Ca3GeO in Pnma, (100) surface; DFT (r2SCAN); surface formation energy 0.83 J m-2
one-dimensional long-period superstructure PdCu3 (112) in P4/mmm; DFT (r2SCAN); surface formation energy 1.79 J m-2
RbCuO2 in Cmcm, (110) surface; DFT (r2SCAN); surface formation energy 0.21 J m-2
Ag2MgSiS4 (101) in I-4; DFT (r2SCAN); surface formation energy 0.47 J m-2
ThB12 in Fm-3m, (110) surface; DFT (r2SCAN); surface formation energy 2.65 J m-2
Mn16GeSi15O48 in P1, (11-1) surface; r2SCAN+U; surface formation energy 0.86 J m-2
Th2ReAl3 (10-10) in P6_3/mmc; r2SCAN+rVV10; surface formation energy 1.57 J m-2
ThPdSi (11-24) in P6_3mc; DFT-PBEsol; surface formation energy 1.53 J m-2